Calculated properties

wurtzite ZnO (space group P63mc), Li on Zn's site next to interstitial Li, charge 0, atom: Li with 3 O at 1.81 to 1.96 Å, 1 Li at 2.07 Å and 4 Zn at 2.58 to 2.67 Å, part of the defect
functional: HSE06 ΔSCF on r2SCAN geometries
remark: such values missed their lab check, which had only other elements
Li 1s core-level binding energy shift relative to substitutional Li on the Zn site in charge state -1: 1.69 eV